When BaMg2Zn4Al (space group R-3m, no. 166) is calculated with r2SCAN, the nearest-neighbour Zn–Al distance is 2.64 Å, the nearest-neighbour Mg–Zn distance is 2.70 Å and the nearest-neighbour Ba–Zn distance is 3.49 Å.
We ran r²SCAN+U on K3NaFe2O8 (space group P-3m1, no. 164) and found that its nearest-neighbour Fe–O distance is 1.61 Å, its nearest-neighbour Na–O distance is 2.33 Å and its nearest-neighbour K–O distance is 2.60 Å.
We ran r2SCAN on Pd5Zn4Al (space group P4/mmm, no. 123) and found that its nearest-neighbour Pd–Al distance is 2.60 Å and its nearest-neighbour Pd–Zn distance is 2.64 Å.
We ran r2SCAN on Ti3MoC3 (space group Cmcm, no. 63) and found that its nearest-neighbour Ti–C distance is 2.06 Å and its nearest-neighbour Mo–C distance is 2.17 Å.
When Fr2AgSbI6 (space group Fm-3m, no. 225) is calculated with r²SCAN+rVV10, the nearest-neighbour Ag–I distance is 2.96 Å, the nearest-neighbour Sb–I distance is 3.00 Å and the nearest-neighbour Fr–I distance is 4.22 Å.
When NbV2Pt (space group Ama2) is calculated with r2SCAN, the nearest-neighbour Nb–V distance is 2.47 Å, the shortest V–V bond length is 2.47 Å and the nearest-neighbour V–Pt distance is 2.71 Å.
When AgBiPtS3 (space group P2_12_12_1, no. 19) is calculated with r2SCAN, the nearest-neighbour Pt–S distance is 2.31 Å, the nearest-neighbour Ag–S distance is 2.48 Å and the nearest-neighbour Bi–S distance is 2.62 Å.
We ran r²SCAN+rVV10 on CsLiNpTe3 (space group Cmcm) and found that its nearest-neighbour Li–Te distance is 2.73 Å, its nearest-neighbour Np–Te distance is 3.06 Å and its nearest-neighbour Cs–Te distance is 3.81 Å.
When Rb3Ca2NpO6 (space group C2/m, no. 12) is calculated with r2SCAN, the nearest-neighbour Np–O distance is 2.17 Å, the nearest-neighbour Ca–O distance is 2.40 Å and the nearest-neighbour Rb–O distance is 2.84 Å.
When FrNp3O9 (space group P2/m, no. 10) is calculated with r2SCAN, the nearest-neighbour Np–O distance is 1.91 Å and the nearest-neighbour Fr–O distance is 3.54 Å.
We ran r2SCAN on CaPdPtAl2 (space group P4/nmm, no. 129) and found that its nearest-neighbour Pt–Al distance is 2.46 Å, its nearest-neighbour Pd–Al distance is 2.49 Å and its nearest-neighbour Ca–Pt distance is 3.28 Å.
We ran r2SCAN on Co6Ge5 (space group C2/m, no. 12) and found that its shortest Co–Co bond length is 2.28 Å and its nearest-neighbour Co–Ge distance is 2.33 Å.
When C7H12N4O3S (space group P21) is calculated with r²SCAN+rVV10, the nearest-neighbour H–O distance is 0.98 Å, the nearest-neighbour H–N distance is 1.01 Å, the nearest-neighbour C–H distance is 1.08 Å, the nearest-neighbour C–N distance is 1.33 Å, the shortest C–C bond length is 1.38 Å and the nearest-neighbour O–S distance is 1.45 Å.
We ran r2SCAN on Hf2MnGa6 (space group C2/m) and found that its nearest-neighbour Mn–Ga distance is 2.43 Å and its nearest-neighbour Hf–Ga distance is 2.79 Å.
We ran r2SCAN on SrPdCuSn2 (space group I-4m2) and found that its nearest-neighbour Cu–Sn distance is 2.63 Å, its nearest-neighbour Pd–Sn distance is 2.63 Å and its nearest-neighbour Sr–Pd distance is 3.57 Å.
When SrCaZn2F8 (space group I-4, no. 82) is calculated with r2SCAN, the nearest-neighbour Zn–F distance is 1.92 Å, the nearest-neighbour Ca–F distance is 2.35 Å and the nearest-neighbour Sr–F distance is 2.45 Å.